Calculated properties

Compound  Symmetry  Case  Theory  Remark  ΔEf [eV]
LaIr3Ni2  P6/mmm  neutral point defect La_Ni, 36-atom cell, from the pure elements  PET-OMat-S (machine-learned potential)  -  1.7
MgCd6Se6Te  R3m  neutral point defect Va_Cd (site 4 of 6), 42-atom cell, from the pure elements  PBEsol  -  3.4
Mg2Zn3Al  R-3m  neutral point defect Va_Mg, 24-atom cell, from the pure elements  r2SCAN  -  0.9
ZrSnTe4  Imma  neutral point defect Sn_Te (next to 1 Sn and 2 Zr), 24-atom cell, from the pure elements  PBEsol  -  0.7
Zr3TiMo2N6  P-1  neutral point defect Va_N (next to 1 Mo, 2 Ti and 3 Zr), 36-atom cell, from the pure elements  PBEsol  -  3.5
Sr2PtNSb  P4/mmm  neutral point defect Va_Sb, 30-atom cell, from the pure elements  r2SCAN  -  1.5
Ca3Pt2Ga9  C2/m  neutral point defect Va_Ca (12-fold site), 28-atom cell, from the pure elements  HSE06  doubtful: it includes the strain energy of another functional's geometry  2.1
BaCaZn2Ga2  P-3m1  neutral point defect Va_Zn, 24-atom cell, from the pure elements  r2SCAN  doubtful  1.2
Y4TeSe2  R-3m  neutral point defect Va_Y (6-fold site), 28-atom cell, from the pure elements  MACE-MPA-0 (machine-learned potential)  -  1.0
CsClF6  R-3  neutral point defect Li_i, 24-atom cell, from the pure elements  HSE06  -  -4.7
CdZnSeTe  I212121  neutral point defect Va_Zn, 32-atom cell, from the pure elements  PET-MAD-S 1.6 (machine-learned potential)  -  2.6
TaNi3  Pm-3n  neutral point defect Ta_Ni, 32-atom cell, Ni-rich  r2SCAN  -  2.2